Crystal & Symmetry & Functional & Shear modulus [GPa] & Young's modulus (Y) [GPa] \\
\hline
Al2MgSe4 spinel & - & DFT (r2SCAN) & 31 & 82 \\
Ti2MoFe6 & P63/mmc & DFT (r2SCAN) & 96 & 242 \\
Mn3ZnTe4 & No. 121 & r2SCAN+rVV10 & 14 & 38 \\
W2BeCN2 & No. 160 & DFT (r2SCAN) & 199 & 497 \\
Ti3O5 (trititanium pentoxide) & No. 2 & r2SCAN+U & 83 & 217 \\
KFeS2 & C2/c & DFT (r2SCAN) & 11 & 29 \\
Ga2TaTiHf2 & No. 115 & DFT (r2SCAN) & 58 & 153 \\
FeHf4C3 & No. 194 & DFT (r2SCAN) & 118 & 288 \\